formula & space group & case & method & result \\
\hline
Si$_{5}$C$_{3}$ & Cm & +1.5% shear strain between [001] and [010] & r²SCAN & mean nearest-neighbour (NN) spacing 1.945 Å; smallest first-neighbour distance of silicon 1.871 Å; longest Si–neighbour distance in the first coordination sphere 2.252 Å \\
ordered Cd$_{0.625}$Hg$_{0.375}$Te & Pm & +3% biaxial strain in the (010) plane, other dimensions held & LDA & mean nearest-neighbour (NN) spacing 2.837 Å; smallest first-neighbour distance of mercury 2.841 Å; longest Hg–neighbour distance in the first coordination sphere 2.861 Å \\